DFT results

According to GGA-PBEsol, a thin film exposing the (001) face of In2Se (~9 Å thick, outermost In replaced by Tl) has a workfunction of 3.34 eV. When TaAl (phase not stated) is measured, the formation enthalpy is -19.2 kcal/mol, or -0.416 eV/atom (298 K). According to GGA-PBEsol, TaAl in No. 194 has a ΔH_f of -0.18 eV atom⁻¹. At the HISS level, CrAu8Ag2(001) surface in No. 2 (film 7.6 angstroms in thickness) (remark: not the ground state; doubtful: it includes the strain energy of another functional's geometry) shows a surface energy of 1.09 J m⁻². According to PBEsol+DMFT, RuTlTeO6 in No. 149 has a maximum dynamically screened moment of a d shell in the paramagnetic state of 0.903 Bohr magnetons and a maximum equal-time d-shell moment of 1.671 Bohr magnetons. At the rVV10 level, a sheet of Sb2AsS2 in C2/m (2 layers) shows an electron affinity (EA) of 3.88 eV. According to HSE, Cl substituting for Se (site 3 of 3) in Mg2Zn4S3Se3 in Pm (1 in 6) has a computed maximum gap around the Fermi energy of 2.628 eV and a computed energy separation between the highest filled and lowest empty states of 0.000 eV. According to HSE, neutral lanthanum on the indium site (11-fold site) in LaRuIn5 in No. 123 (supercell size: 28 atoms, reference: pure elements) (remark: doubtful: it includes the strain energy of another functional's geometry) has a formation enthalpy of 0.00 eV. According to TM, Fe5Co in No. 2 has an electronic DOS in a window of about ±0.4 eV centered on the Fermi energy of 0.710 states/eV per atom, a spin polarization near the Fermi level of -0.01 % and a largest local spin magnetic moment μ_spin of 2.573 Bohr magnetons. At the r²SCAN level, a zinc-for-lithium substitution (site 1 of 2) in Li2BeSiTe4 in No. 82 (1 in every 8 substituted) shows a unit-cell edge length a of 6.229 Å, a lattice constant c of 11.30 Å, an average bond length at the dopant site (4 nearest neighbors) of 2.694 Å and a volumetric strain based on volume per atom of -0.492 %. According to HSE, a tantalum-for-niobium substitution in NbPd3Zn2 in No. 123 (1 in every 4 substituted) has a substitution energy E_sub of 0.01 eV. According to DFT-LDA, ordered CoGe0.2Si0.8(110) surface in No. 83 (film 13.6 angstroms in thickness) has a workfunction of 4.73 eV. According to GGA-PBEsol, a neutral uranium vacancy in beta-UNiO4 (periodic cell with 24 atoms) (remark: doubtful: the cell, or its vacuum, may be too small for this result) has an average outward relaxation of the first-neighbor shell around the defect of 0.288 Å and a largest displacement magnitude among host-lattice atoms of 0.526 Å.